Calculated properties

Ga₃Ru₂Sr [P6/mmm] (on the lattice of CaRu2Ga3) was studied in GGA-PBEsol, where its product of resistivity and electron mean free path along the c direction equals 9.173 10⁻¹⁶ Ω m².
Cd₅Cu [P-3m1] (on the lattice of Ag5Cu) was studied in GGA-PBEsol, where its product of resistivity and electron mean free path along the c direction equals 11.67 10⁻¹⁶ Ω m².
BGa₂LuRu₂ [P4/mmm] was studied in r²SCAN, where its product of resistivity and electron mean free path along the c direction equals 25.14 10⁻¹⁶ Ω m².
AlAsRu [P4/nmm] was studied in r²SCAN, where its product of resistivity and electron mean free path along the c direction equals 24.78 10⁻¹⁶ Ω m².
AgAlZr₂ [I4/mmm] was studied in r²SCAN (remark: doubtful), where its product of resistivity and electron mean free path along the c direction equals 17.21 10⁻¹⁶ Ω m².
Hf₃NO [R3m] was studied in r²SCAN, where its product of resistivity and electron mean free path along the c direction equals 8.338 10⁻¹⁶ Ω m².
SiTi₂ [I4/mcm] was studied in GGA-PBEsol, where its product of resistivity and electron mean free path along the c direction equals 12.40 10⁻¹⁶ Ω m² and its relative energy E_rel (reference: P-62m structure) equals 0.33 meV per atom.
Within r²SCAN, LuRuSn [P4/nmm] (on the lattice of LaRuSn) is found to have a product of resistivity and electron mean free path along the c direction of 23.12 10⁻¹⁶ Ω m².